Relaxed structures from a DFT study of these cases:
- a Si dangling bond (backed by one Ge, one O and one Si) with As in place of the Si near the interface of HfO2/SiO2 on Si0.5Ge0.5(001) strained to Si
- a Si dangling bond (backed by one Ge, one O and one Si) near the interface of HfO2/SiO2 on Si0.5Ge0.5(001) strained to Si

They can include metastable forms and reference structures, such as a clean host or a free molecule. Learned potentials proposed many of the starting structures, and made any amorphous part.

A periodic cell (AsGe40H3Hf33O130Si81, charge -2), relaxed in r2SCAN:
288
Lattice="10.8885 0 0 0 10.8885 0 1.0953 -0.3708 38.3968" pbc="T T T"
O 8.362 8.151 0.036
Si 9.508 9.305 0.132
Si 4.08 3.893 0.161
Si 2.023 7.094 0.242
Si 4.09 9.473 0.246
Si 1.641 1.773 0.288
Si 7.532 1.844 0.436
Si 9.17 3.656 0.448
Si 7.26 7.002 0.357
Si 0.26 8.158 1.442
Si 2.888 0.131 1.514
Si 8.536 0.084 1.577
Si 5.7 2.797 1.554
Si 3.086 5.531 1.579
Ge 5.661 8.269 1.553
Ge 0.13 2.846 1.696
Si 8.367 5.454 1.695
Si 4.313 1.428 2.931
Ge 1.598 9.559 2.908
Ge 1.618 4.248 2.998
Si 9.824 6.844 2.95
Ge 4.376 6.879 3.048
Ge 7.079 9.65 2.966
Ge 9.808 1.361 3.127
Ge 6.99 4.133 3.086
Si 2.984 2.799 4.333
Si 8.454 8.224 4.322
Si 5.654 0.082 4.372
Si 8.426 2.786 4.45
Si 0.247 5.56 4.427
Si 2.989 8.271 4.382
Ge 0.323 0.005 4.48
Ge 5.703 5.535 4.525
Ge 7.047 1.414 5.803
Ge 1.685 1.467 5.838
Ge 4.26 4.143 5.835
Si 9.805 4.166 5.809
Ge 1.645 6.909 5.808
Si 4.342 9.606 5.803
Ge 9.744 9.557 5.826
Ge 7.138 6.933 5.857
Si 3.032 0.079 7.23
Si 8.433 0.086 7.217
Si 0.254 2.814 7.216
Ge 5.691 2.802 7.236
Si 8.488 5.518 7.226
Si 2.987 5.563 7.244
Si 5.692 8.263 7.229
Ge 0.264 8.238 7.266
Si 9.782 1.454 8.592
Ge 1.646 4.176 8.627
Ge 7.096 4.187 8.632
Si 4.367 6.88 8.638
Ge 7.104 9.6 8.633
Ge 4.34 1.441 8.685
Ge 9.784 6.871 8.698
Ge 1.647 9.645 8.662
Si 11.096 0.117 10.012
Si 8.431 2.773 10.012
Si 5.731 5.535 10.046
Si 3.014 8.229 10.023
Ge 5.766 0.095 10.087
Si 3.049 2.886 10.066
Ge 11.172 5.505 10.113
Si 8.457 8.279 10.091
Ge 1.617 1.502 11.345
Ge 4.379 9.579 11.44
Ge 9.703 4.137 11.465
Si 4.445 4.196 11.493
Ge 1.67 6.918 11.5
Ge 7.12 6.865 11.482
Si 9.789 9.667 11.465
Ge 7.128 1.472 11.552
Si 3.011 0.159 12.682
Si 11.096 8.267 12.83
Ge 11.107 2.781 12.851
Si 3.065 5.537 12.856
Ge 5.754 8.229 12.933
Si 8.434 0.047 12.969
Si 5.767 2.839 12.971
Si 8.464 5.526 12.952
Ge 1.709 9.64 14.039
Si 4.328 1.395 14.184
Ge 1.59 4.261 14.162
Si 9.917 6.854 14.281
Ge 9.817 1.378 14.379
Ge 4.296 6.915 14.381
Ge 7.176 4.152 14.476
Ge 7.111 9.583 14.487
Si 2.684 2.57 15.394
Si 0.637 0.203 15.524
As 0.838 6.089 15.491
Si 3.342 8.808 15.533
Si 5.119 10.494 15.539
Si 5.922 5.816 15.684
Si 8.341 7.873 15.768
O 1.663 1.404 15.939
Si 8.799 2.912 15.86
O 7.103 6.86 16.113
O 3.169 3.284 16.771
O 9.845 3.743 16.767
H 5.378 0.081 16.928
O 7.891 1.979 16.878
O 11.274 10.255 16.919
O 2.595 8.712 17.024
O 5.142 5.478 17.08
O 8.97 8.191 17.261
Si 1.335 9.319 17.863
O 6.073 3.298 18.151
O 9.874 5.871 18.155
Si 7.505 2.557 18.344
Si 2.493 3.371 18.251
O 0.953 3.822 18.262
Si 10.19 4.259 18.411
Si 5.154 4.59 18.417
Si 9.82 7.44 18.437
O 11.285 8.158 18.505
O 2.694 1.903 18.925
O 8.75 3.415 18.934
O 3.638 4.331 18.962
O 1.975 10.212 19.064
O 7.113 1.361 19.345
O 5.977 5.392 19.578
Si 2.07 0.744 19.832
O 9.067 7.67 19.91
O 11.448 1.242 20.191
O 10.499 4.537 20.154
O 6.653 9.911 20.348
O 9.094 0.248 20.623
Si 7.471 0.421 20.574
Si 6.33 5.107 21.113
O 2.916 0.563 21.205
Si 10.341 1.001 21.304
Si 9.227 7.913 21.493
O 7.776 4.595 21.6
O 5.233 4.068 21.741
Hf 5.962 8.699 21.692
O 6.238 6.589 21.792
Hf 9.793 4.43 21.858
O 10.33 8.943 21.888
O 7.116 1.044 22.018
O 3.219 5.719 21.983
O 9.977 2.377 22.164
O 4.067 8.212 22.202
O 7.855 8.401 22.332
O 9.423 6.512 22.37
O 2.811 3.105 22.494
Si 3.853 4.323 22.504
O 1.484 7.639 22.49
O 10.963 0.251 22.615
Si 2.957 7.145 22.685
O 5.328 10.239 22.919
Hf 3.137 0.985 23.099
O 11.263 4.726 23.367
Hf 11.531 9.221 23.428
Hf 7.588 6.47 23.518
O 2.538 9.921 23.619
Hf 6.543 0.78 23.881
O 4.889 1.929 23.906
O 1.559 1.755 24.028
O 6.416 4.928 24.134
Hf 10.39 1.533 24.199
O 3.81 4.564 24.162
O 8.367 1.93 24.333
O 8.823 4.811 24.311
O 5.854 7.55 24.269
Hf 1.807 3.778 24.44
O 3.303 7.17 24.362
Hf 4.402 9.133 24.436
Hf 10.398 5.992 24.944
O 8.659 7.375 25.017
O 11.405 7.822 24.97
O 10.601 10.604 25.029
O 6.195 10.074 25.226
Hf 7.493 3.568 25.304
Hf 5.022 5.898 25.276
O 3.706 0.297 25.379
O 10.976 3.032 25.549
O 1.343 5.452 25.702
O 6.55 1.613 25.885
Hf 4.519 2.179 26.028
O 2.686 2.977 26.195
O 5.567 3.98 26.269
Hf 2.105 7.278 26.294
O 3.682 8.724 26.344
O 6.655 6.261 26.631
O 3.719 5.986 26.802
O 8.589 9.736 26.803
O 9.786 5.994 26.86
Hf 8.289 7.539 27.011
Hf 10.506 10.4 27.073
Hf 6.812 10.618 27.07
O 1.442 0.747 27.167
O 7.973 3.729 27.214
O 1.261 9.1 27.169
Hf 3.009 10.443 27.204
O 9.914 1.428 27.362
Hf 0.924 2.69 27.436
O 4.656 0.881 27.68
O 6.478 8.798 27.873
Hf 6.489 4.889 28.185
O 9.961 7.928 28.295
O 1.886 6.857 28.359
O 7.255 1.108 28.516
O 10.38 3.902 28.49
O 2.226 3.77 28.619
Hf 8.862 2.486 28.68
O 4.884 3.655 28.794
Hf 3.356 5.457 28.785
O 8.022 6.142 28.823
Hf 9.956 5.856 29.007
O 5.204 6.375 29.15
O 2.762 9.681 29.171
O 10.604 10.314 29.181
Hf 11.7 8.5 29.27
Hf 5.585 1.858 29.517
O 0.926 1.852 29.672
O 7.287 3.456 29.716
Hf 5.769 8.305 29.695
O 5.394 10.462 29.975
O 3.722 1.484 30.227
O 11.036 6.937 30.414
Hf 2.361 2.961 30.502
O 9.272 1.865 30.578
O 2.887 5.11 30.684
O 7.383 8.194 30.688
Hf 3.585 10.334 30.825
Hf 10.895 0.478 30.886
O 9.542 4.639 31.049
O 4.403 8.449 31.199
O 0.932 9.349 31.188
O 5.856 2.489 31.556
Hf 7.931 3.236 31.696
O 1.944 0.839 31.931
O 1.069 3.672 31.966
Si 10.586 4.486 32.261
Si 7.72 8.404 32.253
O 3.518 3.384 32.379
O 7.095 4.922 32.405
Hf 11.174 7.859 32.443
O 9.182 7.847 32.522
O 9.89 0.087 32.592
O 2.405 7.203 32.571
O 7.472 9.951 32.635
Si 4.842 2.598 32.834
Hf 2.518 5.176 32.77
O 7.821 1.706 32.944
O 11.246 5.803 32.917
O 3.231 9.832 33.013
O 6.516 7.588 33.078
Si 8.42 0.248 33.242
O 4.266 1.122 33.218
Si 2.758 0.469 33.311
O 4.748 5.938 33.266
Hf 4.072 7.943 33.262
O 9.788 3.576 33.379
Si 6.398 5.934 33.42
O 5.459 3.319 34.163
O 11.22 8.711 34.237
O 1.954 0.774 34.644
O 2.457 5.212 34.736
O 7.214 5.848 34.834
O 8.282 0.075 34.868
Si 10.014 3.439 35.039
O 3.437 7.628 35.123
O 11.537 2.879 35.388
O 8.812 2.521 35.57
O 3.514 2.555 35.647
O 9.675 4.925 35.566
O 9.289 7.479 35.561
Si 5.143 2.811 35.7
Si 10.789 8.149 35.683
O 6.223 1.578 35.836
Si 1.99 1.956 35.768
Si 8.525 6.067 35.79
Si 2.471 6.464 35.76
Si 7.837 1.254 35.884
O 11.849 6.984 36.047
O 5.491 3.818 36.936
O 10.864 9.238 36.918
O 1.919 1.272 37.233
O 2.918 5.924 37.226
O 7.939 5.985 37.301
O 8.184 0.81 37.386
H 5.791 9.655 37.4
H 10.735 3.699 37.506
O 4.075 7.978 38.197
O 3.987 2.407 38.391

A periodic cell (AsGe40H3Hf33O130Si81, charge -1, net moment 1 μB), relaxed in r2SCAN:
288
Lattice="10.8885 0 0 0 10.8885 0 1.0953 -0.3708 38.3968" pbc="T T T"
O 2.884 2.768 0.014
O 8.353 8.145 0.058
Si 9.502 9.294 0.136
Si 4.072 3.883 0.163
Si 2.015 7.082 0.24
Si 4.082 9.464 0.248
Si 1.631 1.763 0.286
Si 7.525 1.834 0.432
Si 9.163 3.647 0.448
Si 7.251 6.99 0.358
Si 0.252 8.141 1.446
Si 2.878 0.121 1.517
Si 8.527 0.074 1.577
Si 5.693 2.783 1.555
Si 3.074 5.52 1.582
Ge 5.651 8.257 1.554
Ge 0.118 2.832 1.697
Si 8.357 5.441 1.698
Si 4.305 1.415 2.931
Ge 1.589 9.546 2.909
Ge 1.605 4.234 2.999
Si 9.814 6.827 2.955
Ge 4.364 6.869 3.049
Ge 7.07 9.637 2.964
Ge 9.798 1.35 3.129
Ge 6.98 4.12 3.087
Si 2.973 2.786 4.331
Si 8.444 8.211 4.321
Si 5.644 0.067 4.372
Si 0.233 5.539 4.435
Si 2.978 8.26 4.385
Ge 0.312 -0.009 4.478
Si 8.414 2.772 4.451
Ge 5.691 5.523 4.522
Ge 7.036 1.399 5.803
Ge 1.675 1.452 5.834
Ge 4.248 4.131 5.832
Si 9.788 4.145 5.819
Ge 1.633 6.893 5.805
Ge 9.734 9.544 5.822
Si 4.333 9.593 5.806
Ge 7.127 6.918 5.854
Si 3.021 0.069 7.228
Si 8.423 0.069 7.215
Si 0.243 2.787 7.222
Ge 5.677 2.788 7.229
Si 2.975 5.549 7.24
Si 8.467 5.503 7.23
Si 5.684 8.247 7.228
Ge 0.25 8.222 7.261
Si 9.77 1.424 8.604
Ge 1.636 4.159 8.623
Ge 7.073 4.168 8.637
Si 4.356 6.865 8.633
Ge 7.094 9.588 8.632
Ge 4.331 1.43 8.682
Ge 9.769 6.859 8.695
Ge 1.635 9.629 8.653
Si 11.088 0.081 10.024
Si 8.415 2.755 10.01
Si 3.014 8.227 10.011
Ge 5.759 0.087 10.082
Si 3.032 2.869 10.063
Si 5.704 5.518 10.053
Ge 11.157 5.488 10.102
Si 8.44 8.26 10.093
Ge 1.61 1.476 11.339
Ge 4.372 9.574 11.435
Ge 9.689 4.124 11.453
Si 4.422 4.17 11.507
Ge 1.666 6.908 11.468
Ge 7.092 6.854 11.48
Si 9.764 9.636 11.488
Ge 7.118 1.459 11.555
Si 3.013 0.151 12.684
Ge 11.08 2.746 12.825
Si 3.063 5.554 12.846
Si 11.121 8.257 12.827
Si 8.432 5.5 12.931
Ge 5.742 8.232 12.934
Si 8.425 0.043 12.983
Si 5.762 2.827 12.981
Ge 1.598 4.201 14.111
Ge 1.711 9.646 14.051
Si 4.331 1.381 14.192
Si 9.856 6.856 14.254
Ge 9.809 1.375 14.388
Ge 4.3 6.917 14.39
Ge 7.161 4.15 14.482
Ge 7.101 9.579 14.492
Si 2.698 2.559 15.404
Si 0.629 0.204 15.533
As 0.737 5.956 15.525
Si 3.343 8.814 15.553
Si 5.12 10.487 15.555
Si 5.915 5.813 15.7
Si 8.325 7.889 15.785
O 1.661 1.405 15.93
Si 8.806 2.933 15.856
O 7.102 6.858 16.111
O 9.861 3.804 16.721
O 3.161 3.304 16.763
H 5.367 0.065 16.949
O 7.913 1.993 16.872
O 11.274 10.262 16.926
O 2.571 8.692 17.021
O 5.132 5.491 17.089
O 8.973 8.209 17.258
Si 1.335 9.333 17.88
O 6.083 3.314 18.124
O 9.91 5.904 18.113
O 0.959 3.854 18.233
Si 7.512 2.572 18.34
Si 2.496 3.383 18.256
Si 10.198 4.291 18.426
Si 5.163 4.599 18.431
Si 9.815 7.465 18.454
O 11.28 8.179 18.516
O 2.683 1.912 18.912
O 8.763 3.443 18.89
O 3.644 4.335 18.962
O 1.999 10.227 19.055
O 7.125 1.384 19.343
O 5.987 5.396 19.582
Si 2.077 0.755 19.843
O 9.049 7.677 19.905
O 10.498 4.564 20.14
O 11.45 1.239 20.188
O 6.652 9.928 20.342
O 9.096 0.262 20.613
Si 7.472 0.435 20.577
Si 6.357 5.108 21.12
O 2.929 0.577 21.204
Si 10.341 1.008 21.307
O 7.798 4.546 21.55
Si 9.224 7.93 21.495
O 5.247 4.082 21.743
Hf 5.974 8.714 21.7
O 6.297 6.598 21.786
Hf 9.799 4.444 21.863
O 10.357 8.937 21.856
O 7.119 1.059 22.017
O 3.231 5.726 21.978
O 9.991 2.392 22.155
O 4.083 8.211 22.179
O 7.872 8.443 22.343
O 9.401 6.519 22.352
O 2.826 3.112 22.492
Si 3.866 4.333 22.507
O 1.499 7.646 22.482
O 10.95 0.25 22.616
Si 2.972 7.152 22.679
O 5.332 10.253 22.919
Hf 3.15 0.995 23.108
O 11.269 4.741 23.365
Hf 11.54 9.222 23.421
Hf 7.6 6.51 23.552
O 2.544 9.927 23.608
Hf 6.553 0.792 23.887
O 4.899 1.941 23.91
O 1.562 1.762 24.017
O 6.429 4.951 24.124
Hf 10.396 1.537 24.206
O 3.818 4.576 24.162
O 8.375 1.946 24.325
O 8.831 4.833 24.305
O 5.865 7.572 24.265
Hf 1.814 3.787 24.439
O 3.319 7.184 24.356
Hf 4.407 9.151 24.443
Hf 10.41 5.997 24.963
O 8.684 7.401 25.031
O 11.42 7.825 24.963
O 10.611 10.609 25.029
O 6.2 10.087 25.228
Hf 7.499 3.583 25.301
Hf 5.029 5.909 25.274
O 3.709 0.305 25.371
O 10.983 3.044 25.545
O 1.357 5.458 25.705
O 6.561 1.624 25.885
Hf 4.529 2.189 26.034
O 2.693 2.982 26.188
O 5.575 3.992 26.255
Hf 2.117 7.288 26.297
O 3.691 8.734 26.346
O 6.67 6.268 26.621
O 3.73 5.997 26.8
O 8.596 9.748 26.81
O 9.797 5.999 26.87
Hf 8.297 7.554 27.029
Hf 10.514 10.41 27.076
Hf 6.817 10.624 27.077
O 1.449 0.757 27.166
O 7.981 3.737 27.21
O 1.266 9.106 27.169
Hf 3.013 10.451 27.207
O 9.922 1.439 27.358
Hf 0.929 2.699 27.437
O 4.665 0.882 27.675
O 6.492 8.798 27.874
Hf 6.497 4.897 28.182
O 9.965 7.933 28.305
O 1.896 6.864 28.358
O 7.262 1.115 28.517
O 10.387 3.908 28.493
O 2.236 3.773 28.617
Hf 8.869 2.493 28.68
O 4.895 3.654 28.778
Hf 3.363 5.462 28.784
O 8.026 6.151 28.824
Hf 9.961 5.859 29.017
O 5.211 6.377 29.147
O 2.766 9.689 29.17
O 10.612 10.321 29.18
Hf 11.707 8.505 29.273
Hf 5.592 1.866 29.517
O 0.93 1.858 29.67
O 7.293 3.464 29.715
Hf 5.775 8.307 29.697
O 5.401 10.463 29.97
O 3.729 1.489 30.226
O 11.046 6.941 30.419
Hf 2.365 2.964 30.503
O 9.276 1.871 30.579
O 2.896 5.112 30.683
O 7.387 8.193 30.691
Hf 3.594 10.339 30.824
Hf 10.899 0.483 30.886
O 9.546 4.646 31.052
O 4.409 8.452 31.201
O 0.935 9.355 31.19
O 5.861 2.494 31.557
Hf 7.935 3.24 31.696
O 1.949 0.845 31.929
O 1.073 3.68 31.965
Si 10.591 4.492 32.263
Si 7.723 8.407 32.256
O 3.522 3.387 32.38
O 7.099 4.925 32.409
Hf 11.177 7.864 32.444
O 9.185 7.852 32.527
O 9.894 0.091 32.592
O 2.408 7.208 32.574
O 7.474 9.955 32.633
Si 4.845 2.601 32.834
Hf 2.523 5.18 32.767
O 7.825 1.712 32.947
O 11.249 5.808 32.922
O 3.234 9.836 33.013
O 6.519 7.592 33.083
Si 8.423 0.25 33.239
O 4.269 1.126 33.221
Si 2.762 0.473 33.309
O 4.75 5.942 33.266
Hf 4.076 7.948 33.263
O 9.794 3.578 33.381
Si 6.399 5.938 33.42
O 5.458 3.321 34.167
O 11.223 8.71 34.245
O 1.955 0.775 34.643
O 2.459 5.208 34.736
O 7.213 5.848 34.838
O 8.285 0.075 34.867
Si 10.015 3.439 35.038
O 3.44 7.626 35.128
O 11.537 2.879 35.397
O 8.816 2.52 35.577
O 9.676 4.922 35.574
O 9.29 7.476 35.574
O 3.515 2.551 35.66
Si 5.142 2.808 35.7
Si 10.791 8.144 35.685
O 6.225 1.578 35.841
Si 1.989 1.955 35.767
Si 8.525 6.063 35.79
Si 2.473 6.461 35.757
Si 7.838 1.253 35.879
O 11.854 6.982 36.058
O 5.486 3.81 36.947
O 10.861 9.229 36.93
O 1.914 1.266 37.235
O 2.919 5.914 37.226
O 7.937 5.977 37.305
O 8.18 0.803 37.385
H 5.786 9.648 37.406
H 10.736 3.697 37.514
O 4.063 7.972 38.21

A periodic cell (AsGe40H3Hf33O130Si81, charge -1, net moment 1 μB), relaxed in r2SCAN:
288
Lattice="10.8885 0 0 0 10.8885 0 1.0953 -0.3708 38.3968" pbc="T T T"
O 8.321 8.118 0.036
Si 9.47 9.267 0.147
Si 4.042 3.856 0.168
Si 4.045 9.433 0.241
Si 1.603 1.737 0.275
Si 1.982 7.052 0.254
Si 7.492 1.804 0.44
Si 9.125 3.612 0.443
Si 7.221 6.966 0.353
Si 0.21 8.104 1.449
Si 2.838 0.088 1.503
Ge 5.613 8.223 1.542
Si 8.488 0.038 1.577
Si 5.649 2.747 1.552
Si 3.038 5.482 1.585
Ge 0.082 2.795 1.683
Si 8.314 5.407 1.686
Si 4.257 1.38 2.916
Si 9.766 6.787 2.943
Ge 1.544 9.516 2.896
Ge 1.559 4.197 2.988
Ge 4.326 6.838 3.039
Ge 7.028 9.601 2.953
Ge 9.759 1.317 3.117
Ge 6.932 4.088 3.074
Si 5.579 0.016 4.344
Si 2.923 2.743 4.308
Si 8.395 8.167 4.299
Si 8.361 2.732 4.422
Si 0.166 5.484 4.414
Si 2.928 8.222 4.359
Ge 5.641 5.485 4.511
Ge 0.262 10.84 4.466
Ge 1.624 1.415 5.82
Ge 6.976 1.353 5.763
Ge 4.19 4.089 5.807
Si 9.718 4.093 5.801
Ge 1.57 6.845 5.764
Ge 7.076 6.882 5.84
Si 4.271 9.55 5.783
Ge 9.677 9.5 5.8
Si 2.96 0.013 7.202
Si 8.35 0.018 7.177
Ge 5.612 2.733 7.191
Si 11.049 2.729 7.196
Si 8.397 5.444 7.21
Si 2.899 5.499 7.2
Si 5.607 8.198 7.2
Ge 11.074 8.162 7.224
Ge 4.264 1.382 8.645
Si 9.688 1.362 8.571
Ge 1.549 4.113 8.577
Ge 6.99 4.115 8.608
Si 4.267 6.819 8.587
Ge 7.014 9.545 8.592
Ge 1.57 9.568 8.61
Ge 9.694 6.809 8.658
Ge 5.673 0.028 10.048
Si 10.988 -0.021 9.969
Si 8.333 2.693 9.963
Si 2.937 2.812 9.998
Si 5.58 5.45 9.999
Si 2.947 8.18 9.972
Si 8.352 8.204 10.036
Ge 11.081 5.443 10.065
Ge 1.535 1.375 11.243
Ge 9.61 4.066 11.394
Ge 6.966 6.812 11.391
Ge 1.591 6.871 11.431
Ge 4.29 9.519 11.418
Ge 7.035 1.399 11.512
Si 4.282 4.115 11.463
Si 9.668 9.547 11.458
Si 2.91 0.086 12.649
Ge 11.009 2.637 12.703
Si 2.962 5.519 12.828
Si 8.294 5.454 12.805
Si 11.039 8.188 12.811
Si 8.331 -0.05 12.925
Si 5.607 2.749 12.884
Ge 5.658 8.171 12.913
Ge 1.506 4.084 14.001
Ge 1.601 9.612 14.048
Si 4.224 1.32 14.157
Si 9.695 6.78 14.154
Ge 9.725 1.297 14.275
Ge 6.962 4.124 14.311
Ge 4.194 6.882 14.387
Ge 7.031 9.519 14.476
Si 2.615 2.524 15.367
Si 0.531 0.2 15.524
Si 8.718 3.021 15.5
Si 3.253 8.795 15.537
Si 5.04 10.438 15.512
As 11.063 5.398 15.556
Si 5.838 5.77 15.649
Si 8.264 7.815 15.755
O 1.55 1.412 15.932
O 9.806 4.129 16.03
O 7.041 6.786 16.085
O 3.084 3.311 16.716
O 8.152 2.242 16.829
H 5.278 0.029 16.907
O 11.203 10.285 16.945
O 2.484 8.676 17.018
O 5.139 5.4 17.074
O 8.955 8.048 17.244
Si 1.29 9.372 17.885
Si 7.876 2.72 18.344
Si 2.611 3.366 18.262
O 6.486 3.549 18.305
O 1.088 3.959 18.391
O 10.057 5.9 18.354
Si 5.32 4.65 18.478
Si 9.809 7.492 18.514
O 11.236 8.249 18.572
O 2.702 1.883 18.881
O 9.248 3.45 18.852
O 3.829 4.201 18.968
Si 10.528 4.472 18.973
O 1.981 10.247 19.062
O 7.489 1.472 19.276
O 5.932 5.595 19.647
Si 2.096 0.764 19.859
O 9.015 7.746 19.946
O 0.599 1.295 20.231
O 6.699 10.063 20.311
Si 7.565 0.539 20.575
O 10.767 4.711 20.55
O 9.161 0.253 20.772
Si 6.407 5.189 21.143
O 2.966 0.6 21.208
Si 10.418 1.037 21.387
O 7.855 4.533 21.402
Si 9.222 7.99 21.54
Hf 6.028 8.796 21.639
O 5.313 4.149 21.78
O 6.409 6.658 21.854
O 10.397 8.946 21.908
O 7.107 1.211 21.966
O 3.285 5.757 22
Hf 9.746 4.465 22.149
O 10.054 2.416 22.238
O 4.174 8.232 22.211
O 9.347 6.579 22.396
O 7.887 8.57 22.38
O 2.872 3.147 22.508
Si 3.917 4.364 22.531
O 1.577 7.692 22.483
O 11.069 0.278 22.668
Si 3.042 7.185 22.702
O 5.429 10.272 22.901
Hf 3.175 1.038 23.123
Hf 0.718 9.233 23.449
O 11.316 4.815 23.476
O 2.61 9.955 23.613
Hf 7.613 6.639 23.662
Hf 6.613 0.852 23.857
O 4.938 1.96 23.903
O 1.611 1.813 24.067
O 3.869 4.599 24.189
O 6.496 5.012 24.151
Hf 10.46 1.539 24.289
O 8.434 1.986 24.333
O 8.885 4.871 24.281
O 3.375 7.209 24.377
O 5.91 7.62 24.372
Hf 1.87 3.827 24.504
Hf 4.466 9.199 24.453
O 11.49 7.83 24.988
Hf 10.458 6.034 25.062
O 8.761 7.459 25.115
O 10.661 10.6 25.063
O 6.244 10.152 25.22
Hf 7.527 3.609 25.34
Hf 5.068 5.929 25.316
O 3.741 0.339 25.378
O 11.022 3.076 25.589
O 1.407 5.483 25.795
O 6.607 1.676 25.871
Hf 4.564 2.202 26.035
O 2.737 3.014 26.234
O 5.614 4.017 26.266
Hf 2.183 7.321 26.34
O 3.743 8.774 26.357
O 6.728 6.278 26.651
O 3.787 6.029 26.838
O 9.818 6 26.937
O 8.626 9.776 26.851
Hf 6.834 -0.239 27.085
Hf 8.325 7.595 27.11
Hf 10.546 10.42 27.118
O 1.48 0.777 27.177
O 8.024 3.762 27.232
O 1.307 9.122 27.196
Hf 3.049 10.479 27.228
O 9.951 1.454 27.361
Hf 0.966 2.717 27.486
O 4.727 0.894 27.675
O 6.525 8.816 27.884
Hf 6.537 4.92 28.219
O 10 7.953 28.345
O 1.971 6.907 28.399
O 7.295 1.138 28.517
O 10.416 3.917 28.528
O 2.265 3.799 28.648
Hf 8.904 2.498 28.703
O 4.927 3.687 28.796
Hf 3.41 5.475 28.824
O 8.051 6.177 28.875
Hf 9.983 5.859 29.077
O 5.254 6.396 29.174
O 2.796 9.726 29.194
O 10.647 10.338 29.203
Hf 0.861 8.516 29.306
Hf 5.625 1.887 29.524
O 0.954 1.871 29.673
O 7.327 3.475 29.728
Hf 5.796 8.333 29.715
O 5.44 10.489 29.984
O 3.756 1.511 30.215
O 11.094 6.941 30.439
Hf 2.387 2.975 30.525
O 9.307 1.885 30.597
O 2.932 5.12 30.709
O 7.411 8.207 30.695
Hf 3.636 10.367 30.844
Hf 10.928 0.494 30.912
O 9.565 4.67 31.06
O 4.431 8.474 31.211
O 0.944 9.364 31.215
O 5.877 2.512 31.561
Hf 7.956 3.247 31.72
O 1.976 0.859 31.924
O 1.083 3.689 31.975
Si 10.603 4.504 32.279
Si 7.739 8.405 32.264
O 3.529 3.383 32.394
O 7.102 4.932 32.399
O 9.2 7.843 32.527
Hf 11.192 7.872 32.474
O 9.908 0.098 32.601
O 2.42 7.215 32.585
O 7.491 9.953 32.636
Si 4.86 2.605 32.84
Hf 2.539 5.186 32.789
O 7.829 1.706 32.946
O 11.262 5.814 32.945
O 3.24 9.839 33.02
O 6.528 7.593 33.079
Si 8.434 0.249 33.247
O 4.29 1.117 33.2
Si 2.777 0.478 33.313
O 4.752 5.946 33.264
Hf 4.082 7.954 33.284
O 9.784 3.582 33.374
Si 6.402 5.939 33.417
O 5.465 3.323 34.172
O 11.217 8.725 34.261
O 1.95 0.779 34.629
O 2.47 5.201 34.747
O 7.212 5.841 34.829
O 8.287 0.069 34.869
Si 10.006 3.434 35.041
O 3.444 7.616 35.138
O 11.531 2.878 35.378
O 3.508 2.544 35.638
O 8.803 2.514 35.567
O 9.671 4.919 35.565
O 9.283 7.469 35.563
Si 5.136 2.8 35.704
Si 10.781 8.141 35.697
O 6.215 1.565 35.826
Si 1.981 1.954 35.761
Si 8.518 6.057 35.79
Si 2.47 6.453 35.771
Si 7.828 1.245 35.881
O 11.848 6.976 36.041
O 10.847 9.215 36.941
O 5.472 3.795 36.951
O 1.894 1.253 37.215
O 2.892 5.888 37.233
O 7.916 5.959 37.291
O 8.162 0.787 37.38
H 5.745 9.612 37.394
H 10.689 3.655 37.501
O 4.024 7.942 38.203
O 3.949 2.374 38.385
